r2SCAN ΔSCF on HSE06 geometries run on amorphous Y2O3 on an amorphous SiO2 substrate, Si atom (bonded to 4 O at 1.59 to 1.62 Å; 6.0 Å into the amorphous SiO2 from the interface) in a stack (remark: atoms' shifts narrowly missed their lab check; one small model of the interface; the frozen core made Si's shifts 12% too large in test molecules) finished: silicon 2p binding energy minus its average over the interior of the amorphous SiO2 layer = 0.15 eV
CCSD(T)//PBE0-D3(BJ) run on gas-phase reaction Rh(Me-amd)(C2H4)2 + NH3 → Rh(NH2)(C2H4)2 + HMe-amd, Me-amd: N,N'-dimethylacetamidinato (remark: not checked against measurements; the saddle lies below the separated products; the barrier from the reactants' complex may be much higher) finished: enthalpy of activation, ΔH‡, at T = 298 K for a single step, with separated reactants as the zero of enthalpy = 3.2 kJ/mol
DD-RSH-CAM run on B-Ta2O5, Re-on-Ta substitution (Re_Ta) finished: zero-phonon energy for hole capture at a centre of charge +1 = 2.85 eV, relaxation energy for hole capture in charge state +1 = 1.23 eV, ⟨ħω⟩ (h⁺ capture, initial q = +1) = 82 meV, lower-bound estimate of the Huang–Rhys parameter S for hole trapping in charge state +1 = 15.0, ΔE_b (classical, nonradiative hole capture, q = +1) = 0.53 eV, PL peak position for radiative hole capture by the +1 charge state = 1.62 eV
optB88-vdW//r2SCAN+rVV10 run on hydroxylated m-HfO2(-111) (2.3 terminal OH/nm², 2.3 bridging OH/nm²), reaction HfCl4 → HfCl3* + Cl*, 1.31 nm² cell (remark: not checked against measurements; other bonds change too) finished: E(adsorbed products) − E(separated reactants) = -2.60 eV
transition-state theory on HSE06-D3(BJ)//r2SCAN+rVV10 run on AlN (000-1) face covered with adsorbed hydrogen, reaction Ga(C2H5)3(g) + H* → Ga(C2H5)2* + C2H6(g) (exchange with a surface group; the molecule's C atom bonds to the surface group's H atom, and the rest of the molecule stays on the surface) at a surface N atom, H on three top atoms in four, 1.00 nm² cell (remark: not checked against measurements) finished: log₁₀ of the first-order rate constant for reaction from the adsorbed state, in s⁻¹, at 1100 °C = 8.8, log₁₀ of the first-order rate constant for reaction from the adsorbed state, in s⁻¹, at 1350 °C = 9.5, log₁₀ of the first-order rate constant for reaction from the adsorbed state, in s⁻¹, at 1600 °C = 10.0
r2SCAN-D4//ωB97X-D3(BJ) run on RhH(CO)4···SiH2 reactant complex on the gas-phase insertion pathway to Rh(SiH3)(CO)4, singlet (remark: not checked against measurements) finished: ΔH_298 with respect to the isolated reactants = -80.7 kJ/mol
DD-RSH-CAM run on anatase TiO2 [I41/amd], Mn-on-Ti substitution (Mn_Ti) (remark: less sure for a partly filled d or f shell; this method missed its lab check) finished: E(+/0) - E_VBM = 1.47 eV, E_CBM - E(+/0) = 3.19 eV, E(0/-) - E_VBM = 2.01 eV, E_CBM - E(0/-) = 2.65 eV
rev-vdW-DF2 run on Hf(NH)F4 adsorbed on the Hf/N termination of HfN(100) (remark: the program warned about an electronic state) finished: shortest Hf–N bond length between adsorbate and surface = 2.39 Å, minimum Hf-Hf bond length between adsorbate and surface = 3.25 Å, shortest F–Hf bond length between adsorbate and surface = 2.11 Å, shortest N–Hf bond length between adsorbate and surface = 2.08 Å, maximum Hf–F bond distance in the adsorbate = 2.20 Å, r(Hf–N) within the adsorbate = 2.00 Å